First-principles data

benzene adsorbed on dried amorphous SiO2, with strained, exposed Si and 1.4 free OH per nm², non-dissociative adsorption, θ = 0.69 nm⁻² by r2SCAN+rVV10 (remark: this method missed its lab check; one small patch, and a learned potential made the glass; the surface is metastable, as it has a lower form) → Ead (negative values indicate attraction to the surface) -0.68 eV
SiMe2Cl2 adsorbed on bare α-Al2O3(0001), non-dissociative adsorption, θ = 0.73 nm⁻² by r2SCAN+rVV10 (remark: not checked against measurements; at best metastable, as a reacted form is lower in r2SCAN+rVV10) → Ead (negative values indicate attraction to the surface) -1.08 eV
SiMe3(OEt) adsorbed on amorphous HfO2 with 6.7 OH per nm², non-dissociative adsorption, θ = 0.84 nm⁻² by HSE06-D3//r2SCAN+rVV10 (remark: not checked against measurements; one small patch, and a learned potential made the glass) → Ead (negative values indicate attraction to the surface) -1.44 eV
SiCl4/Si(100)-(2×1) with NH2 and H on opposite ends of each dimer and every NH2 on the same side of the row, non-dissociative adsorption, θ = 0.85 nm⁻² by RPA+rSE@PBEsol//r2SCAN+rVV10 (remark: not checked against measurements) → Ead (negative values indicate attraction to the surface) -0.49 eV
MoF6 on Mo(110) with 5.3 preadsorbed CH3 per nm², slab cell with a surface area of 1.12 nm² by RPBE//rev-vdW-DF2 (remark: the same calculation in rev-vdW-DF2 missed its lab check on clean surfaces) → adsorption energy, with more negative values meaning stronger binding -0.93 eV